{"formula": "polar orthorhombic (Pca21) Hf0.5Zr0.5O2 with Er on 18.8% of the cation sites and compensating vacancies on 4.69% of the O sites", "case": "stress-free, one quasi-random Hf13Zr13Er6O61 cell, single domain, axis 1 the long one and 3 along the polarization as counted from fluorite", "xc": "DFT (LDA)", "remark": "not checked against measurements; the polar phase is strongly distorted; a more distorted form of the stress-free polar phase is lower", "elastic constant C11 [GPa]": 305, "elastic constant C22 [GPa]": 397, "elastic constant C33 [GPa]": 376, "elastic constant C23 [GPa]": 136, "elastic constant C13 [GPa]": 103, "elastic constant C12 [GPa]": 141}